Simulation summary

compound, symmetry, system, theory, remark, result, observed
Ga₆SbAs₅, Cm, -, PET-MAD-S 1.6 (machine-learned potential), -, formation energy from the elements -0.26 eV/atom, -
BiSbSeTe₂, R3̄m, -, r²SCAN+rVV10, -, average electron effective mass 0.10 m_e, -
SnZnSb₂, R3m, -, HSE06, -, theoretical E_g 0.00 eV, "SnZnSb2 (chalcopyrite, I-42d): band gap = 0.4 eV (298 K)"
ZnHg3Te4, Amm2, -, HSE12s, -, cell volume per atom 33.5 Å3/atom, -
Ba₂As₂O₇, Imma, -, PBEsol, -, cell volume per atom 13.1 Å3/atom, -
Pb2SnSTe2, P-3m1, -, r²SCAN, -, formation energy from the elements -0.46 eV/atom, -
Al₂In₂PSb₃, P3m1, -, r²SCANh, -, theoretical minimum direct energy gap 0.430 eV, -
AlGaSSe₂, Cc, -4.5% (001) biaxial strain, PBE0-1/3, -, softest optical mode frequency at q = 0 (negative if unstable) 66.86 cm⁻¹, -
SrCaCuGa, Amm2, -, PET-OMat-S (machine-learned potential), -, Hill shear modulus 12.82 GPa; polycrystalline Young's modulus (Hill) 33.74 GPa; Poisson's ratio from the Hill-averaged bulk and shear moduli 0.316; v_L (polycrystal) 3.507 km/s; isotropic aggregate V_S 1.819 km/s; Debye temperature Θ_D from the average sound velocity 199.7 K, -
AuLaO, P4/nmm, -, r²SCAN+D4, -, formation energy from the elements -2.42 eV/atom, -
Mo₂S₂SeTe, Cm, -, HSE06+D3(BJ), -, bulk modulus B 71 GPa, -
Sc4As3S, Cmmm, -, HISS, -, cell volume per atom 19.6 Å3/atom, -
Mg4SiGeO8, I-4, -, r²SCAN+D3(BJ)-ATM, -, theoretical E_g 4.59 eV, -
Nb₄VN₅, P6̄m2, -, HSE06, -, theoretical E_g 0.00 eV, -
YScIn2N4, P4/mmm, -, PET-OMAD-S (machine-learned potential), without LO-TO splitting, top zone-centre optical mode 491 cm⁻¹, -
Na₃TeO₃F₃, R3, at p = 12 GPa, HSE06, doubtful: two programs disagree under PBEsol, unit cell dimension c 13.25 Å; min. F–1NN distance 1.984 Å; longest F bond length in the first coordination shell 1.984 Å, -